Formula  Case  Functional  Remark  Result
Zn2SiO4 in the amorphous state  reaction Si-O + H2 → Si-H + H-O of one molecule with one Si-O bond, at a single typical bond 1.68 Å long, where the attacked silicon has 4 Si–O bonds and the leaving oxygen has 1 O–Si and 3 O–Zn bonds, the reacting one at 87°, 108° and 108° to the others  r2SCAN+rVV10  this method missed its lab check on reaction energies; a learned potential made the glass; other bonds change too; the search is unsure in glasses with a metal; reducing the cations instead may be far more favourable  reaction energy relative to the gas-phase molecule and the pristine glass (negative = exothermic) 1.17 eV
aqueous [Ru(CH2N5)(OH)(H2O)4]  octahedral, singlet, ligand bound by 1 ring N; ligand, in any protonation state: 5-aminotetrazolate  B3LYP-D4/C-PCM with no outer waters  -  distance from the most positive H to its bonded O atom 0.971 angstrom; zero-point vibrational energy (ZPVE) 437.4 kJ mol⁻¹; coordination number of ruthenium 6